Calculations on a dilute P solute in YTaN2 (space group #62) with r2SCAN meta-GGA yield an E_sol(P_N) of 0.15 eV, a ΔH_sol(P on N site) at saturation of 2.31 eV and a ΔV per P-for-N substitution of 11.8 Å³.